At the r²SCAN level, tetragonal K1 Li2 S4 Sb1 (space group I-42m, No. 121) shows a lowest optical phonon frequency at Γ (imaginary shown as negative) of 89.33 cm⁻¹, a mean electronic dielectric constant ε_∞ of 4.118, a directionally averaged long-wavelength refractive index of 2.029 and a signed birefringence (n_ε − n_ω) of -0.003.